Computed values

r2SCAN+rVV10 gives the reaction Al* + 3 F* + SiH4(g) → Al vacancy + AlHF2(g) + SiH3F(g) at a top Al atom (originally bonded to 2 O and 2 F) on amorphous Al2O3 (7.2 F nm⁻²) (simulation cell with a 1.11 nm² cross-section parallel to the surface) (remark: this method missed its lab check on which materials etch; one patch of a glass that a learned potential made; the surface is metastable, as it has a lower form) an overall energy of reaction per atom etched of 3.79 eV.
RPBE//r2SCAN+rVV10 gives the etch reaction ZrF4(s) + 3 CH3OH(g) → ZrF(OCH3)3(g) + 3 HF(g) of ZrF4 bulk phase (C2/c) (remark: only r2SCAN+rVV10 has a lab check's verdict) an overall energy of reaction per atom etched of 1.87 eV.
r2SCAN+rVV10 gives the reaction Al* + 3 F* + 2 Hdmae(g) → Al vacancy + AlF(dmae)2(g) + 2 HF(g) (dmae = 2-dimethylaminoethoxide) at a top Al atom (originally bonded to 6 F) on sixfold-coordinated site on the α-AlF3 (01-12) surface (simulation cell with a 1.92 nm² cross-section parallel to the surface) (remark: this method missed its lab check on which materials etch) an overall energy of reaction per atom etched of 4.68 eV.
r2SCAN+rVV10 gives the reaction La* + 3 F* + 3 Ga(NMe2)3(g) → La vacancy + La(NMe2)3(g) + 3 GaF(NMe2)2(g) at a top La atom (originally bonded to 9 F) on (0001) LaF3 (simulation cell with a 1.33 nm² cross-section parallel to the surface) (remark: this method missed its lab check on which materials etch) an overall energy of reaction per atom etched of 8.67 eV.
rev-vdW-DF2//r2SCAN+rVV10 predicts that the reaction Hf* + 4 F* + 3 SiBr4(g) → Hf vacancy + HfFBr3(g) + 3 SiFBr3(g) at a top Hf atom (originally bonded to 6 F) on HfF4 (amorphous) (simulation cell with a 1.39 nm² cross-section parallel to the surface) (remark: r2SCAN+rVV10 missed its lab check on which materials etch; one site of one small amorphous model) has an overall energy of reaction per atom etched of 1.45 eV.
ωB97M-V//r2SCAN+rVV10 gives the etch reaction MgCl2(s) + NMe3(g) → MgCl2(NMe3)(g) of MgCl2 bulk phase (R-3m) (remark: only r2SCAN+rVV10 has a lab check's verdict) an overall energy of reaction per atom etched of 1.31 eV.
HSE06-D3(BJ)//r2SCAN+rVV10 predicts that the reaction Hf* + 4 Cl* + 2 NMe3(g) → Hf vacancy + HfCl4(NMe3)2(g) at a top Hf atom (originally bonded to 4 O and 3 Cl) on Cl-terminated m-HfO2(-111) (9.2 Cl nm⁻²) (simulation cell with a 1.31 nm² cross-section parallel to the surface) (remark: not checked against measurements; includes the strain of a crowded layer; may include a rearrangement of the surface) has an overall energy of reaction per atom etched of 0.09 eV.
RPBE//r2SCAN+rVV10 gives the reaction Zr* + 4 F* + Hacac(g) → Zr vacancy + ZrF3(acac)(g) + HF(g) at a top Zr atom (originally bonded to 6 F) on β-ZrF4 (100) surface (simulation cell with a 1.54 nm² cross-section parallel to the surface) (remark: r2SCAN+rVV10 missed its lab check on which materials etch) an overall energy of reaction per atom etched of 0.75 eV.
r2SCAN+rVV10 predicts that the etch reaction GaF3(s) + 2 PMe3(g) → GaF3(PMe3)2(g) of GaF3 bulk phase (R-3c) has an overall energy of reaction per atom etched of 0.29 eV.
rev-vdW-DF2//r2SCAN+rVV10 gives the etch reaction 1/2 In2O3(s) + 3 HCOOH(g) → In(HCOO)3(g) + 1.5 H2O(g) of In2O3 bulk phase (Ia-3) (remark: only r2SCAN+rVV10 has a lab check's verdict) an overall energy of reaction per atom etched of 0.14 eV.